Computed values

| formula | space group | system | functional | density of states N(E) averaged over approximately EF ± 0.2 eV [states/eV per atom] | ⟨vF⟩ [10⁵ m/s] | spin polarization ratio near the Fermi energy [%] | largest local spin magnetic moment μ_spin [μ_B] | strain energy Es [meV atom⁻¹] | mean in-plane stress σ∥ (positive = tensile) [GPa] |
|---|---|---|---|---|---|---|---|---|---|
| AlCoIrZr | F4̄3m, cubic | under biaxial strain of -1.2% in the (001) plane | r2SCAN | 0.260 | 4.789 | 99.91 | 1.304 | 3.792 | -3.298 |